First-principles data

ordered Pt$_3$Si$_{0.25}$Ge$_{0.75}$ in Cm was studied in PET-OMat-S (machine-learned potential), where its bulk elastic modulus equals 190 GPa.
Within optB88-vdW, RuPdSb in F-43m is found to have an electronic density of states near the Fermi level (within about 0.4 eV) of 0.667 states/eV per atom.
V$_4$Pt$_5$Pd in P4/mmm was studied in mBEEF, where its electronic density of states near the Fermi level (within about 0.4 eV) equals 0.689 states/eV per atom.
Li$_3$ZnAg$_3$ in Amm2 was studied in r2SCAN, where its V/N equals 15.3 Å³/atom.
Within r2SCAN+SOC, LaIrZn in Pnma (remark: doubtful: it includes the strain energy of another functional's geometry) is found to have a formation enthalpy of -0.65 eV/atom.
$\mathrm{Ga_{In}}$ (site 2 of 3) in In$_5$Se$_6$ in C2/m (site fraction 1/15) was studied in r2SCAN, where its unit-cell edge length a equals 6.956 Å, its b-axis length equals 12.04 Å, its unit cell dimension c equals 7.087 Å, its mean dopant-site bond length (CN = 6) equals 2.746 Å and its relative change in volume per atom equals -1.399 %.
The (100) surface of SrCoSi in P4/nmm (3.9 Å film) was studied in LDA, where its WF equals 4.01 eV.
The (110) face of Ge$_2$C in I4$_1$/amd (3.7-Å-thick slab) was studied in rMS-RPBEl, where its electronic density of states near the Fermi level (within about 0.2 eV) equals 0.564 states/eV per atom.
In5S8 in I-4m2 was studied in LDA, where its electronic density of states near the Fermi level (within about 0.4 eV) equals 0.685 states/eV per atom.
IrRh in Pmmn was studied in r2SCAN+SOC, where its electronic density of states near the Fermi level (within about 0.2 eV) equals 1.049 states/eV per atom.
Within r2SCAN+rVV10, ScAg$_2$CoF$_7$ in Imma (remark: not the ground state) is found to have a largest atomic spin magnetic moment of 2.656 Bohr magnetons.
Within PBEsol, the (11-20) surface of RbGeSbBr6 in P312 (7.2 Å film) is found to have a theoretical minimum vertical band gap of 2.596 eV.
Within HISS, LaAuS2 in Pmma is found to have an electron band mass of 0.43 mₑ.
Within HSE06, InGa2Al2Sb5 in Cm is found to have a unit-cell edge length a of 14.61 Å, a b-axis length of 4.406 Å, a unit cell dimension c of 10.79 Å, a calculated density of 5.037 g/cm3, a nearest-neighbor distance averaged over all atoms of 2.677 Å and an angle β between the conventional lattice vectors a and c of 119.5 °.
$\mathrm{Bi_{Mo}}$ (site 1 of 2) in ZrTaMo$_2$S$_8$ in Pmm2 (site fraction 1/4) was studied in BEEF-vdW, where its electronic density of states near the Fermi level (within about 0.4 eV) equals 0.496 states/eV per atom.
Within PBEsol, neutral $\mathrm{W_{Ir}}$ in IrWO$_5$ in Amm2 (28-atom host supercell) is found to have an electronic density of states near the Fermi level (within about 0.4 eV) of 0.317 states/eV per atom.